Calculated properties

interstitial oxygen in amorphous indium gallium zinc oxide (In:Ga:Zn = 1:3:6), site mean; DFT-HSE06 (remark: a learned potential made the glass; not checked against measurements; it may sooner change its charge at most sites; a lower hop is often missed); lowest single-hop barrier (charge 0, the O-O bond passes to another pair of O): 1.44 eV
H_O in a-InSnO (In:Sn = 9:1), site mean; DD-PBE0 (remark: a learned potential made the glass; not checked against measurements; in r2SCAN it would probably ionise first at most sites); minimum barrier for a single hop converting M–H to hydroxyl, q = +1: 1.35 eV; lowest single-jump barrier, M–H → M′–H, charge +1: 1.41 eV
interstitial hydrogen in amorphous indium tin zinc oxide (In:Sn:Zn = 4:1:1), average over 5 sites with 2 In and 1 Zn in the first cation shell of the hydroxyl O; DFT-HSE06 (remark: a learned potential made the glass; not checked against measurements); E_m,min for one proton hop to another O, q = +1: 0.51 eV
interstitial hydrogen in amorphous indium yttrium oxide (In:Y = 5:1), site mean; DFT-HSE06 (remark: a learned potential made the glass; not checked against measurements); E_m,min for one proton hop to another O, q = +1: 0.68 eV